Calculated properties

## CaO₁₀V₄(011) surface in Pmm2, #25, outermost layer half a layer of O, subsurface VO and O and, on the other side, outermost layer O, subsurface O, O, V, V, half a layer of O and O
r2SCAN meta-GGA results
average surface energy of the two slab faces: 0.53 J/m^2
mean tensile surface stress averaged over in-plane directions: 0.3 N/m

## Ca₃Sn₂Sr(001) surface in Pmc2₁, #26, outermost layer Sr, subsurface Ca and, on the other side, outermost layer Ca, subsurface Ca and Sn
r2SCAN meta-GGA results
average surface energy of the two slab faces: 0.65 J/m^2
mean tensile surface stress averaged over in-plane directions: 0.7 N/m

## YbZnIn in P63/mmc, (0001) surface, ending in Yb over ZnIn and, on the other side, ending in ZnIn over Yb
r2SCAN meta-GGA results
average surface energy of the two slab faces: 0.90 J/m^2
mean tensile surface stress averaged over in-plane directions: 0.3 N/m

## AlCHfSc₂(100) surface in P4/mmm, #123, outermost layer ScHfC, subsurface ScAl and, on the other side, outermost layer ScAl, subsurface ScHfC
r2SCAN meta-GGA results
average surface energy of the two slab faces: 1.61 J/m^2
mean tensile surface stress averaged over in-plane directions: 1.4 N/m

## defect chalcopyrite Al₂Te₄Zn(110) surface, outermost layer half a layer of AlTe₂, subsurface Te
r2SCAN+rVV10 results
average surface energy of the two slab faces: 0.61 J/m^2
energy of occupied surface states above the valence band maximum: 0.59 eV
mean tensile surface stress averaged over in-plane directions: 0.1 N/m

## BPrRh₃(111) surface in Pm-3m, #221, outermost layer B, subsurface PrRh₃ and, on the other side, outermost layer PrRh₃, subsurface B
r2SCAN meta-GGA results
average surface energy of the two slab faces: 1.99 J/m^2
mean tensile surface stress averaged over in-plane directions: 1.9 N/m

## Mg₂Ni₃Rh(0001) surface in R-3m, #166, outermost layer half a layer of Mg, subsurface Rh and, on the other side, outermost layer half a layer of Mg, subsurface 3 Ni
r2SCAN meta-GGA results
average surface energy of the two slab faces: 1.83 J/m^2
mean tensile surface stress averaged over in-plane directions: 1.4 N/m

## CuGeP₃Si(100) surface in Cm, #8, outermost layer GeP, subsurface CuP and, on the other side, outermost layer SiP, subsurface CuP
r2SCAN meta-GGA results
average surface energy of the two slab faces: 1.03 J/m^2
mean tensile surface stress averaged over in-plane directions: 2.5 N/m

## B₁₀La₂O₁₉Y(110) surface in C2, #5, outermost layer O, subsurface O and La and, on the other side, outermost layer O, subsurface LaYBO₂
r2SCAN meta-GGA results
average surface energy of the two slab faces: 0.80 J/m^2
mean tensile surface stress averaged over in-plane directions: 0.2 N/m

## PrCuSb2 in P4/nmm, (001) surface, ending in 2 Sb over Pr and, on the other side, ending in Pr over Sb
r2SCAN meta-GGA results
average surface energy of the two slab faces: 1.06 J/m^2
mean tensile surface stress averaged over in-plane directions: -0.7 N/m

## CuGa₄RhSc₂(102) surface in Amm2, #38, outermost layer half a layer of Sc, subsurface Sc and 2 Ga and, on the other side, outermost layer half a layer of Sc, subsurface Ga
r2SCAN meta-GGA results
average surface energy of the two slab faces: 1.58 J/m^2
mean tensile surface stress averaged over in-plane directions: 1.0 N/m

## Al₂Pt₃Sr(11-21) surface in P6/mmm, #191, outermost layer Pt, subsurface SrPt₂Al₂ and, on the other side, outermost layer SrPt₂Al₂, subsurface Pt
r2SCAN meta-GGA results
average surface energy of the two slab faces: 1.39 J/m^2
mean tensile surface stress averaged over in-plane directions: 1.5 N/m

## Dy₂Ge₂Mg(001) surface in P4/mbm, #127, outermost layer MgGe₂, subsurface 2 Dy and, on the other side, outermost layer 2 Dy, subsurface MgGe₂
r2SCAN meta-GGA results
average surface energy of the two slab faces: 1.76 J/m^2
mean tensile surface stress averaged over in-plane directions: 0.3 N/m

## Mo₃S₄(010) surface in P-1, #2, outermost layer S, subsurface S, S, 2 Mo and 2 Mo and, on the other side, outermost layer S, subsurface 2 Mo and S
r2SCAN meta-GGA results
average surface energy of the two slab faces: 1.05 J/m^2
mean tensile surface stress averaged over in-plane directions: 0.9 N/m

## Zr3Pd2PtIn3 in P-62m, (10-10) surface, ending in In over Pd and, on the other side, ending in ZrPtIn over In
r2SCAN meta-GGA results
average surface energy of the two slab faces: 1.72 J/m^2
mean tensile surface stress averaged over in-plane directions: 2.1 N/m

## AgAu₂CuMg₂Sc₂(001) surface in P-4m2, #115, outermost layer ScMg, subsurface CuAu and, on the other side, outermost layer AgAu, subsurface ScMg
r2SCAN meta-GGA results
average surface energy of the two slab faces: 1.34 J/m^2
mean tensile surface stress averaged over in-plane directions: 1.3 N/m

## CoGaMnRh(111) surface in F-43m, #216, outermost layer Mn, subsurface Rh and, on the other side, outermost layer Co, subsurface Ga
r2SCAN meta-GGA results
average surface energy of the two slab faces: 2.05 J/m^2
mean tensile surface stress averaged over in-plane directions: 1.5 N/m

## IrTi₂V(100) surface in Ama2, #40, outermost layer Ti, subsurface TiVIr and, on the other side, outermost layer TiVIr, subsurface Ti
r2SCAN meta-GGA results
average surface energy of the two slab faces: 2.38 J/m^2
mean tensile surface stress averaged over in-plane directions: 1.8 N/m

## AuGaLa(001) surface in Imm2, #44, outermost layer La, subsurface La and 2 Au and, on the other side, outermost layer 2 Ga, subsurface 2 Au
r2SCAN meta-GGA results
average surface energy of the two slab faces: 1.38 J/m^2
mean tensile surface stress averaged over in-plane directions: 0.6 N/m

## Cd2Ge2AsP3 in C2, (11-1) surface, ending in P over Ge and, on the other side, ending in P over CdGe
r2SCAN meta-GGA results
average surface energy of the two slab faces: 0.68 J/m^2
mean tensile surface stress averaged over in-plane directions: 0.8 N/m

## Ni₅Sc₆(001) surface in Immm, #71, outermost layer Sc₂Ni, subsurface Sc₂Ni and Ni and, on the other side, outermost layer Sc₂Ni, subsurface Ni
r2SCAN meta-GGA results
average surface energy of the two slab faces: 1.36 J/m^2
mean tensile surface stress averaged over in-plane directions: 1.2 N/m

## TbAuGe in P63mc, (0001) surface, ending in half a plane of Tb over Au and, on the other side, ending in half a plane of Tb over Ge
r2SCAN meta-GGA results
average surface energy of the two slab faces: 1.43 J/m^2
mean tensile surface stress averaged over in-plane directions: 1.1 N/m

## IrTa₃Zr₂(0001) surface in P6₃/mmc, #194, outermost layer half a layer of Zr, subsurface Ir and, on the other side, outermost layer half a layer of Zr, subsurface 3 Ta
r2SCAN meta-GGA results
average surface energy of the two slab faces: 2.79 J/m^2
mean tensile surface stress averaged over in-plane directions: 2.1 N/m

## Mo₂S₃(20-1) surface in P2₁/m, #11, outermost layer S, subsurface half a layer of S and Mo and, on the other side, outermost layer Mo, subsurface half a layer of S, S and 2 S
r2SCAN meta-GGA results
average surface energy of the two slab faces: 0.60 J/m^2
mean tensile surface stress averaged over in-plane directions: 0.2 N/m

## CrFe₆Ge(100) surface in P4/mmm, #123, outermost layer CrFe₃, subsurface Fe₃Ge and, on the other side, outermost layer Fe₃Ge, subsurface CrFe₃
r2SCAN meta-GGA results
average surface energy of the two slab faces: 1.91 J/m^2
mean tensile surface stress averaged over in-plane directions: 1.4 N/m

## Ca₃PtSi₃(001) surface in C2/m, #12, outermost layer Ca, subsurface Pt and, on the other side, outermost layer CaSi, subsurface CaSi, CaSi and CaSi
r2SCAN meta-GGA results
average surface energy of the two slab faces: 0.85 J/m^2
mean tensile surface stress averaged over in-plane directions: 1.0 N/m

## SrCa2LaAu4 in R-3m, (10-11) surface, ending in Sr over Au and, on the other side, ending in Au over Ca, Au and La
r2SCAN meta-GGA results
average surface energy of the two slab faces: 0.81 J/m^2
mean tensile surface stress averaged over in-plane directions: 0.4 N/m

## FeIr₃(100) surface in Pm-3m, #221, outermost layer 2 Ir, subsurface FeIr and, on the other side, outermost layer FeIr, subsurface 2 Ir
r2SCAN meta-GGA results
average surface energy of the two slab faces: 2.97 J/m^2
mean tensile surface stress averaged over in-plane directions: 3.3 N/m

## Ga₅PtU(001) surface in P4/mmm, #123, outermost layer UGa, subsurface 2 Ga and, on the other side, outermost layer 2 Ga, subsurface Pt
r2SCAN meta-GGA results
average surface energy of the two slab faces: 1.23 J/m^2
mean tensile surface stress averaged over in-plane directions: 0.7 N/m

## MgO₆Rh₂Sn(10-11) surface in R3, #146, outermost layer half a layer of O, subsurface Mg, O and O and, on the other side, outermost layer half a layer of O, subsurface Rh, O, O and Sn
r2SCAN meta-GGA results
average surface energy of the two slab faces: 2.19 J/m^2
mean tensile surface stress averaged over in-plane directions: -0.7 N/m

## Ga₂SeTe₂(110) surface in Cc, #9, outermost layer Ga, subsurface Te and, on the other side, outermost layer Te, subsurface Te and Ga
r2SCAN+rVV10 results
average surface energy of the two slab faces: 0.56 J/m^2
mean tensile surface stress averaged over in-plane directions: 0.1 N/m

## PdSnY(0001) surface in P-62m, #189, outermost layer Y₃Pd, subsurface Pd₂Sn₃ and, on the other side, outermost layer Pd₂Sn₃, subsurface Y₃Pd
r2SCAN meta-GGA results
average surface energy of the two slab faces: 1.43 J/m^2
mean tensile surface stress averaged over in-plane directions: 0.6 N/m